Formula; Functional; Most stable charge with Fermi level in mid gap [e]
free-standing 2H-WSe2 monolayer with an adsorbed As atom; r2SCAN+rVV10; 0.00